{"formula": "InGa2B2As5", "sg": "No. 160", "xc": "DFT-PBEsol", "bulk modulus [GPa]": 78}